With RPBE on rescaled r²SCAN geometries, we obtain for sulfur trapped by the gold vacancy in Al₂Au (Fm3̄m) (nearest neighbors of S: 8 Al) (remark: not checked against measurements; the lowest interstitial has a host atom off its site, which may take a high barrier to reach; in the undisturbed crystal it would dissolve less, bind to vacancies more strongly and perhaps move faster) a binding energy of interstitial S to the vacancy (positive if they attract, without zero-point energy) of 2.77 eV and a binding energy of interstitial S to the vacancy (positive if they attract, with zero-point energy from r2SCAN) of 2.79 eV.